DFT results

When Rb2PrTmS4 (P2/m) is calculated with r2SCAN+rVV10, the nearest-neighbour Tm–S distance is 2.73 angstrom, the nearest-neighbour Pr–S distance is 2.86 angstrom and the nearest-neighbour Rb–S distance is 3.27 angstrom.
When Li2PaSe3 (Immm) is calculated with r2SCAN+rVV10, the nearest-neighbour Li–Se distance is 2.80 angstrom and the nearest-neighbour Pa–Se distance is 2.84 angstrom.